DFT results

| Formula | Space group | Case | Method | Shortest P-Ir distance [Å] | Shortest P-Si distance [Å] | Distance of P from the nearest ideal Si site (a vacated one) [Å] | Length of P's hop [Å] |
|---|---|---|---|---|---|---|---|
| IrSi | Pnma | P_{i} diffusion, at rest P takes a site of Si and pushes that atom out, at the highest saddle for diffusion along [010], P next to 5 Ir and 3 Si, host Si displaced off the lattice sites | DFT (r2SCAN) | 2.28 | 2.36 | 1.14 | 0.84 |